Calculated properties

Y2Mn3Si [R-3m] by r2SCAN -> elastic shear modulus 52 GPa, elastic modulus (E) 124 GPa
Mo2MnB2 [P4/mbm] by r2SCAN -> elastic shear modulus 191 GPa, elastic modulus (E) 467 GPa
Ti3TaC4 [Pm-3m] by r2SCAN -> elastic shear modulus 217 GPa, elastic modulus (E) 520 GPa
Nb4Fe5Sb4 [P-43m] by r2SCAN -> elastic shear modulus 78 GPa, elastic modulus (E) 201 GPa
ScF3 [Pnma] by r2SCAN -> elastic shear modulus 56 GPa, elastic modulus (E) 140 GPa
NiInO3 [Cmcm] by r²SCAN+U -> elastic shear modulus 71 GPa, elastic modulus (E) 188 GPa
MnPt2 [I4/mmm] by r2SCAN -> elastic shear modulus 81 GPa, elastic modulus (E) 214 GPa
CaY2CrFe2C6 [Amm2] by r2SCAN -> elastic shear modulus 84 GPa, elastic modulus (E) 206 GPa
AcNbO4 [I41/a] by r2SCAN -> elastic shear modulus 36 GPa, elastic modulus (E) 98 GPa
MgRu2O8 [P1] by r²SCAN+rVV10 -> elastic shear modulus 6 GPa, elastic modulus (E) 17 GPa
LuCo2Zn4 [I4/mmm] by r2SCAN -> elastic shear modulus 63 GPa, elastic modulus (E) 161 GPa
Mn3F8 [P21/c] by r²SCAN+U -> elastic shear modulus 22 GPa, elastic modulus (E) 55 GPa